Calculated properties

1. PbSrSbBr (R3m): SCAN hole conductivity effective mass (directional harmonic mean) 0.486 m_e, median energy of optical excitations 3.502 eV
2. Si (P4<sub>2</sub>/mnm, #136): HSE06 calculated direct gap E<sub>g</sub>,dir 2.171 eV, median energy of optical excitations 4.791 eV, relative energy vs. the P43212 polymorph -51.43 meV per atom [measured: Si (phase not stated): smallest direct gap = 3.4 eV (4 K)]
3. Cs<sub>2</sub>CdZnF<sub>6</sub> (P4/mmm, #123), P4/mmm atomic arrangement with 67% mixed pairs: r2SCAN ΔE vs. Fm-3m order 8.594 meV per atom
4. MnTiSb2 (P-3m1): PET-OMat-S (machine-learned potential) polycrystalline shear modulus in the Voigt-Reuss-Hill approximation 43.67 GPa, Young's modulus (Voigt–Reuss–Hill average) 110.8 GPa, C<sub>11</sub> 116.6 GPa, C<sub>12</sub> 55.29 GPa, C<sub>13</sub> 64.76 GPa, C<sub>33</sub> 114.9 GPa
5. Pb<sub>6</sub>SiS<sub>8</sub> (F-43m, #216): HSE12 calculated band-gap energy 3.07 eV
6. CdAl2SnO6 (P-3m1), +2% biaxial strain in the (0001) plane: PBEsol+D3 calculated band-gap energy 0.00 eV
7. tialite (Al<sub>2</sub>TiO<sub>5</sub>), biaxial ε<sub>∥</sub> = +1.2%, (001) plane: r2SCAN longest O–X distance (X = first-shell neighbor) 2.125 Å, ε<sub>zz</sub> (z normal to the (001) plane) -0.926 %
8. InAs (P6<sub>3</sub>/mmc, #194): GFN1-xTB (tight binding) (remark: doubtful: it relaxed to a cell whose proportions differ from the given one's by over 8%) C<sub>11</sub> 53.65 GPa, C<sub>12</sub> 112.3 GPa, C<sub>13</sub> 88.16 GPa, C<sub>33</sub> 167.8 GPa, C<sub>44</sub> 78.25 GPa
9. CsZnP (P-6m2, #187): r2SCAN+D3(BJ)+SOC calculated direct gap E<sub>g</sub>,dir 1.254 eV
10. chalcopyrite-type ZnGeP<sub>2</sub>, +2% strain applied along the [110] axis: HSE06 calculated band-gap energy 1.92 eV [measured: unstrained ZnGeP2 (I-42d): band gap = 2.2 eV]
11. C<sub>2</sub>H<sub>3</sub>As (Cmc2<sub>1</sub>, #36): vdW-DF2 average volume per atom 15.2 Å^3/atom
12. Sr2TeSe (P4/mmm): LDA average volume per atom 28.6 Å^3/atom
13. NbSnS4 (Pmmn): r2SCAN+D3(BJ) heat of formation -0.66 eV per atom
14. PbNiC<sub>2</sub>O<sub>6</sub> (R-3m, #166), 2.5 GPa: r2SCAN (remark: doubtful) effective mass of electrons 1.76 m_e
15. CrNiF<sub>6</sub> (R-3, #148), biaxial ε<sub>∥</sub> = -3%, (0001) plane: GAM maximum spin magnetic moment on a single atom 2.341 Bohr magnetons, elastic strain energy 4.721 meV per atom, ⟨σ<sub>∥</sub>⟩ (tension positive) -1.819 GPa
16. Mg<sub>6</sub>Rh<sub>2</sub>Pt (P-3m1, #164), biaxial ε<sub>∥</sub> = +2%, (0001) plane: r2SCAN lattice parameter a 4.596 Å, c-axis lattice parameter 8.404 Å, calculated density 5.904 g/cm³, average nearest-neighbor distance 2.662 Å, shortest center-to-vertex distance in the Pt coordination polyhedron 2.534 Å, longest Pt–X distance (X = first-shell neighbor) 2.761 Å